Calculated properties

Crystal & Space group & Case & Functional & Remark & Result \\
\hline
SiC (carborundum) & P6$_{3}$mc & single Shockley fault with Zhdanov notation (1,3) on (0001), 4H polytype, Zhdanov notation read towards the Si face, fault repeat distance 50 Å & HSE06 on r2SCAN geometries & - & calculated BGN 0.189 eV; valence band maximum relative to that of the perfect crystal 0.014 eV; conduction band minimum relative to that of the pristine bulk -0.175 eV; calculated energy gap E$_{g}$ of the pristine crystal (no fault) 3.139 eV \\
AlAs & F-43m & intrinsic stacking fault on (111), under 3% tensile strain along the plane's normal, counting the work against that constant stress, repeated every 47 Å & HSE06 on r2SCAN geometries & not checked against measurements; a shift away from the gap comes only from the repetition & calculated BGN -0.009 eV; valence band maximum relative to that of the perfect crystal 0.024 eV; conduction band minimum relative to that of the pristine bulk 0.033 eV \\
GaN (gallium mononitride) & P6$_{3}$mc & T2 (I3) stacking fault on (0001), spacing between periodic images d = 52 Å & TASK on r2SCAN geometries & not checked against measurements & calculated BGN 0.080 eV; valence band maximum relative to that of the perfect crystal 0.040 eV; conduction band minimum relative to that of the pristine bulk -0.040 eV \\
AlN (aluminium nitride) & F$\bar{4}$3m & (111) ISF, spacing between periodic images d = 50 Å & TASK on r2SCAN geometries & not checked against measurements & calculated BGN 0.202 eV; valence band maximum relative to that of the perfect crystal 0.167 eV; conduction band minimum relative to that of the pristine bulk -0.036 eV \\
Ge (germanium) & P6$_{3}$/mmc & growth-type intrinsic stacking fault (I1) on (0001), spacing between periodic images d = 50 Å & TASK on r2SCAN geometries & not checked against measurements; a shift away from the gap comes only from the repetition & calculated BGN -0.017 eV; valence band maximum relative to that of the perfect crystal -0.012 eV; conduction band minimum relative to that of the pristine bulk 0.005 eV \\
InAs (indium monoarsenide) & P6$_{3}$mc & (10$\bar{1}$0) inversion domain boundary with the Holt structure, after in-plane rigid-body translation from the ideal structure, repeat period 30 Å & HSE06 on r2SCAN geometries & not checked against measurements; the cell has little or no gap & calculated BGN 0.227 eV; valence band maximum relative to that of the perfect crystal 0.192 eV; conduction band minimum relative to that of the pristine bulk -0.035 eV; calculated energy gap E$_{g}$ of the pristine crystal (no fault) 0.387 eV \\
BAs (boron monoarsenide) & F$\bar{4}$3m & (112) antiphase boundary, mean value for two distinct interfaces, periodically repeated every 30 Å & TASK on r2SCAN geometries & not checked against measurements & calculated BGN 0.628 eV; valence band maximum relative to that of the perfect crystal 0.135 eV; conduction band minimum relative to that of the pristine bulk -0.492 eV \\
GaP & F-43m & antiphase boundary on (110), after sliding sideways from the ideal structure, under 3% tensile strain along the plane's normal, counting the work against that constant stress, repeated every 30 Å & HSE06 on r2SCAN geometries & not checked against measurements & calculated BGN 0.428 eV; valence band maximum relative to that of the perfect crystal 0.314 eV; conduction band minimum relative to that of the pristine bulk -0.115 eV; calculated energy gap E$_{g}$ of the pristine crystal (no fault) 2.059 eV \\
InP & F-43m & coherent twin boundary on (111), a rotation twin, repeated every 34 Å & TASK on r2SCAN geometries & not checked against measurements; a shift away from the gap comes only from the repetition & calculated BGN -0.006 eV; valence band maximum relative to that of the perfect crystal 0.005 eV; conduction band minimum relative to that of the pristine bulk 0.011 eV \\
CdS (cadmium monosulfide) & P6$_{3}$mc & growth-type intrinsic stacking fault (I1) on (0001), 2% biaxial tensile strain in the plane, periodic repeat of 50 Å & r2SCAN meta-GGA & not checked against measurements & calculated BGN 0.016 eV; valence band maximum relative to that of the perfect crystal 0.005 eV; conduction band minimum relative to that of the pristine bulk -0.011 eV \\
ZnS (zinc monosulfide) & F$\bar{4}$3m & (111) ESF, spacing between periodic images d = 50 Å & r2SCAN meta-GGA & not checked against measurements; a shift away from the gap comes only from the repetition & calculated BGN -0.007 eV; valence band maximum relative to that of the perfect crystal 0.004 eV; conduction band minimum relative to that of the pristine bulk 0.010 eV \\
ZnSe (zinc monoselenide) & F$\bar{4}$3m & shifted (110) antiphase boundary, after in-plane rigid-body translation from the ideal structure, repeat period 30 Å & r2SCAN meta-GGA & not checked against measurements; a shift away from the gap comes only from the repetition & calculated BGN 0.052 eV; valence band maximum relative to that of the perfect crystal 0.093 eV; conduction band minimum relative to that of the pristine bulk 0.041 eV \\
ZnTe (zinc telluride) & F$\bar{4}$3m & coherent twin boundary with (111) as the twin plane, ortho-twin, ε$_{⊥}$ = −3%, work term at constant σ$_{⊥}$ included, boundary spacing 34 Å & TASK on r2SCAN geometries & not checked against measurements; a shift away from the gap comes only from the repetition & calculated BGN 0.038 eV; valence band maximum relative to that of the perfect crystal -0.007 eV; conduction band minimum relative to that of the pristine bulk -0.046 eV \\
ZnO (zinc monoxide) & P6$_{3}$mc & IDB*-type inversion domain boundary on the (10$\bar{1}$0) plane, 3% out-of-plane tensile strain, with work against the resulting constant stress counted in the energy, periodic array with 32 Å spacing & HSE06 on r2SCAN geometries & not checked against measurements; a shift away from the gap comes only from the repetition & calculated BGN 0.006 eV; valence band maximum relative to that of the perfect crystal 0.016 eV; conduction band minimum relative to that of the pristine bulk 0.010 eV \\
InSb (indium monoantimonide) & F$\bar{4}$3m & (111) ESF, spacing between periodic images d = 49 Å & HSE06 on r2SCAN geometries & the cell has little or no gap; a shift away from the gap comes only from the repetition & calculated BGN -0.008 eV; valence band maximum relative to that of the perfect crystal 0.003 eV; conduction band minimum relative to that of the pristine bulk 0.011 eV \\
BN (boron nitride) & F$\bar{4}$3m & (111) ISF, ε$_{xx}$ = ε$_{yy}$ = −2% with x and y in the plane, one per 48 Å in a periodic cell & HSE06 on r2SCAN geometries & not checked against measurements; a shift away from the gap comes only from the repetition & calculated BGN -0.005 eV; valence band maximum relative to that of the perfect crystal 0.035 eV; conduction band minimum relative to that of the pristine bulk 0.040 eV \\
InN (indium mononitride) & P6$_{3}$mc & intrinsic I$_{2}$ fault on the (0001) plane, spacing between periodic images d = 52 Å & r2SCAN meta-GGA & not checked against measurements & calculated BGN 0.058 eV; valence band maximum relative to that of the perfect crystal 0.038 eV; conduction band minimum relative to that of the pristine bulk -0.020 eV \\